Crystal	Case	Theory	Remark	Result
OH-terminated amorphous HfO2 (6.7 OH nm⁻²)	reaction O-H* + LaCp3 → O-La(C5H5)2* + CpH (LaCp3 = tris(cyclopentadienyl)lanthanum) at a full inhibitor layer of aniline (bound by aniline + OH* → C6H6N* + H2O; 4.2 per nm²), less one molecule per cell,, 1.19 nm² cell, gas at 10 Pa	transition-state theory on ωB97M-V//r2SCAN+rVV10	not checked against measurements; a surface atom is drawn up, over an unknown barrier; an unconfirmed saddle; one patch of a glass that a learned potential made; with estimated vibrations	log10(net TOF / s⁻¹) at 150 °C, without competing reactions -15.0; log10(net TOF / s⁻¹) at 250 °C, without competing reactions -12.2; log10(net TOF / s⁻¹) at 350 °C, without competing reactions -10.6
clean (111) facet of Cu	reaction Ru(tmm)(CO)3 → Ru(tmm)(CO)2* + CO* (Ru(tmm)(CO)3 = tricarbonyl(trimethylenemethane)ruthenium) at a full inhibitor layer of butyl(dimethylamino)dimethylsilane (bound by SiMe2(nBu)(NMe2) → SiC8H20N* + ½ H2; 1.3 per nm²), less one molecule per cell,, 1.48 nm² cell	optB88-vdW//r2SCAN+rVV10	not checked against measurements	transition-state level, with the zero of energy at the separated reactants -0.14 eV; ETS − EIS, with the adsorbed state as initial state (IS) 0.50 eV; shift of the transition-state energy by the inhibitor, inhibited less uninhibited surface, each at its best site -0.10 eV; reaction energy to the adsorbed products, relative to the separated reactants -1.21 eV
amorphous SiO2 with 4.1 OH per nm²	reaction O-[C6H15Si]* + HfCl4 → O-HfCl3* + [C6H15Si]Cl at a full inhibitor layer of (tert-butyl)(dimethylamino)dimethylsilane (bound by SiMe2(tBu)(NMe2) + H* → SiC6H15* + C2H7N; 2.1 per nm²), less one molecule per cell,, 1.45 nm² cell, gas at 10 Pa	transition-state theory on optB88-vdW//r2SCAN+rVV10	not checked against measurements; one patch of a glass that a learned potential made; the slab has a lower form; with estimated vibrations	log10(net TOF / s⁻¹) at 150 °C, without competing reactions -11.5; log10(net TOF / s⁻¹) at 250 °C, without competing reactions -9.2; log10(net TOF / s⁻¹) at 350 °C, without competing reactions -7.9
clean TiN(100) surface	MoCl5 adsorbed on a full inhibitor layer of p-toluidine (bound by toluidine → C7H8N* + ½ H2; 5.6 per nm²), less one molecule per cell,, 1.78 nm² cell	r2SCAN+rVV10	the adsorbed precursor is ionized, so this holds only at about one per cell	d_min(Cl_molecule–H_inhibitor) 2.67 angstrom; Mo height of the precursor above the pristine layer's top heavy atom 2.4 angstrom; net Bader charge of the adsorbed molecule -0.72 e
clean (0001) facet of Ru	reaction Ru(EtCp)(dmpd) → C14H19Ru* + H* (by C-H scission; Ru(EtCp)(dmpd) = (2,4-dimethylpentadienyl)(ethylcyclopentadienyl)ruthenium) at a full inhibitor layer of ethanol (bound by EtOH → C2H5O* + ½ H2; 5.7 per nm²), less one molecule per cell,, 1.57 nm² cell, gas at 10 Pa	transition-state theory on optB88-vdW//r2SCAN+rVV10	not checked against measurements; the inhibitors move aside, over an unknown barrier; with estimated vibrations	Ea(from adsorbed state, 250 °C) in the Arrhenius rate law 1.31 eV; log10[k(250 °C)/s⁻¹] for the adsorbed precursor state reacting 1.3; log10(k_rev/s⁻¹) at 250 °C 4.7; log10 of the probability of reaction per gas-surface collision at 250 °C -11.1
bare W(110)	MoF6 adsorbed on a full inhibitor layer of ethanol (bound by EtOH → C2H5O* + ½ H2; 6.7 per nm²), 1.48 nm² cell	rev-vdW-DF2//r2SCAN+rVV10	not checked against measurements; it binds more strongly between the inhibitors; the adsorbed precursor is ionized, so this holds only at about one per cell	adsorption energy for molecular (undissociated) adsorption, negative if favourable -1.59 eV
β-Si3N4(0001) with 6.0 Si-H and 6.0 NH per nm²	reaction N-H* + Ru(dmbd)(CO)3 → N-Ru(CO)3(dmbd·H)* (Ru(dmbd)(CO)3 = tricarbonyl(2,3-dimethylbutadiene)ruthenium), 1.50 nm² cell, gas at 10 Pa	transition-state theory on r2SCAN+rVV10	this method missed its lab check on sticking probabilities; a lower path may exist; with estimated vibrations	base-10 logarithm of the Arrhenius A factor for reaction from the adsorbed precursor state in s⁻¹ at 250 °C 13.3; log10[k(250 °C)/s⁻¹] for the adsorbed precursor state reacting -17.0
clean (110) facet of Mo	MoOF4 adsorbed on a full inhibitor layer of acetic acid (bound by AcOH → C2H3O* + O* + ½ H2; 3.9 per nm²), 1.54 nm² cell	optB88-vdW//r2SCAN+rVV10	not checked against measurements	adsorption energy for molecular (undissociated) adsorption, negative if favourable -1.63 eV
amorphous MoO3 slab with a surface OH density of 4.1 per nm², modeling the native oxide on molybdenum	reaction O-H* + Ru(EtCp)2 → O-Ru(EtCp)* + EtCpH (Ru(EtCp)2 = bis(ethylcyclopentadienyl)ruthenium) at a full inhibitor layer of bis(dimethylamino)dimethylsilane (bound by SiMe2(NMe2)2 + H* → SiC4H12N* + C2H7N; 2.0 per nm²), less one molecule per cell,, 1.46 nm² cell	HSE06-D3(BJ)//r2SCAN+rVV10	not checked against measurements; from a constrained structure, not a true saddle; one patch of a glass that a learned potential made; the adsorbed precursor is ionized, so this holds only at about one per cell	ETS − EIS, with the adsorbed state as initial state (IS) 2.38 eV
amorphous Al2O3 with 7.2 F per nm²	tetrakis(dimethylamido)hafnium adsorbed on a full inhibitor layer of aniline (bound by aniline → aniline*; 0.9 per nm²), 1.11 nm² cell, gas at 10 Pa	transition-state theory on HSE06-D3(BJ)//r2SCAN+rVV10	not checked against measurements; one patch of a glass that a learned potential made; the slab has a lower form; with estimated vibrations	log10 of the equilibrium fractional coverage by the intact molecule at 250 °C, ignoring reactions -3.1
Si(100)-2×1:Cl, with a single Cl on every dimer atom	MoCl5 adsorbed, 1.18 nm² cell	r2SCAN+rVV10	-	μ_cell(after adsorption) − μ_cell(before adsorption), positive for the positive end outward -0.12 e Å; zero-point energy (ZPE) contribution to the adsorption energy 0.01 eV; adsorption entropy ΔS_ads at 250 °C and 1 bar, harmonic approximation -164 J/(mol K)